Calculated properties

crystal; space group; system; method; remark; result
iridium monosilicide; Pnma, no. 62; Rh dissolved, rich limits from the elemental reference phases or the onset of spontaneous vacancy formation, neglecting secondary compound phases; PBEsol on r²SCAN geometries; "the same calculation in r2SCAN missed its lab check; this route is in doubt"; "equilibrium Ea for Ir-vacancy-assisted diffusion from the ground-state site, Ir-rich 4.71 eV; equilibrium activation energy for diffusion by the Si vacancy mechanism, relative to its most stable site (Ir-rich limit) 4.69 eV; equilibrium activation energy for diffusion by the Ir vacancy mechanism, relative to its most stable site (Si-rich limit) 3.26 eV; equilibrium Ea for Si-vacancy-assisted diffusion from the ground-state site, Si-rich 9.05 eV"
iridium oxide; P4_2/mnm, no. 136; Ga dissolved, rich limits from the elemental reference phases or the onset of spontaneous vacancy formation, neglecting secondary compound phases; optB86b-vdW on r²SCAN geometries; the same calculation in r2SCAN missed its lab check; "equilibrium Ea for Ir-vacancy-assisted diffusion from the ground-state site, Ir-rich 7.70 eV; equilibrium activation energy for diffusion by the Ir vacancy mechanism, relative to its most stable site (O-rich limit) 4.86 eV"